DFT-r2SCAN gives substitutional Ru on Ti sites at the (131) twin boundary in C54 TiSi₂ (solute loading 1.37 atoms nm⁻², a the shortest axis, c the longest) (remark: not checked against measurements) a ΔE_seg, most stable site, referenced to the like site in bulk TiSi₂ (negative for binding) of -0.26 eV.